DFT results

## ordered Hf0.75Zr1.25O [#44]
HSE results
density of states within about 0.4 eV of the Fermi level: 0.371 states/eV per atom
energy of mixing from Zr2O and Hf2O in the P42/mnm structure: -1.065 meV/atom

## AgPd2Zn [#225], neutral Ag_Pd center, periodic cell with 32 atoms
r²SCAN+SOC results
density of states within about 0.4 eV of the Fermi level: 0.247 states/eV per atom

## Ge3InIr4Sr2 [#115], neutral V_Ir center (site 2 of 3), periodic cell with 30 atoms
BEEF-vdW results
density of states within about 0.4 eV of the Fermi level: 0.472 states/eV per atom

## La4CSe3 [P2/c], neutral Se-on-C antisite, 32-atom cell
r²SCAN results
density of states within about 0.4 eV of the Fermi level: 0.416 states/eV per atom

## Ag2CaSr2 [#127], neutral Ag_i center, periodic cell with 30 atoms
HSE results
density of states within about 0.4 eV of the Fermi level: 0.557 states/eV per atom

## Co3Fe2Ni4 [#12]
HSE results
density of states within about 0.4 eV of the Fermi level: 0.292 states/eV per atom
spin polarisation near the Fermi level: -34.40 %
largest spin moment on one atom: 3.273 μB

## Sr2Cu3S5 [Immm]
HSE results
density of states within about 0.4 eV of the Fermi level: 0.229 states/eV per atom

## Ba2Ge4IrPt3 [#115], neutral V_Pt center (4-fold site), periodic cell with 30 atoms
GGA-PBEsol results
density of states within about 0.4 eV of the Fermi level: 0.528 states/eV per atom